When a F_C center in 4H-carborundum (4H crystal, -1 charged defects at 1E20 cm^-3, F relaxes away from the C h-site, no scattering by free electrons or holes) is calculated with r2SCAN + T-matrix and Boltzmann transport (remark: this method missed its lab check on dopants that give free carriers; the defect's scattering is probably a little low), the mean phonon-defect scattering rate from the force-constant change alone (2 THz) is 0.63 ns⁻¹, the mean phonon-defect scattering rate from the force-constant change alone (3 THz) is 3.9 ns⁻¹, the mean phonon-defect scattering rate from the force-constant change alone (4 THz) is 18 ns⁻¹, the mean phonon-defect scattering rate from the force-constant change alone (6 THz) is 220 ns⁻¹, the mean phonon-defect scattering rate from the force-constant change alone (8 THz) is 170 ns⁻¹ and the mean phonon-defect scattering rate from the force-constant change alone (12 THz) is 130 ns⁻¹.